First-principles data

Q: What does rev-vdW-DF2 with spin-orbit coupling give for the midpoint configuration between AbC AcB and AbC BaC in antiparallel-stacked bilayer SnSe2 (notation starts at the bottom, capitals mark anions, charge added by symmetric dual gating, carriers thermalized at 300 K, structure kept fixed) (remark: not checked against measurements)?
A: The electronic free energy relative to AbC AcB stacking with 3×10¹³ electrons per cm² is 21.67 meV per unit cell.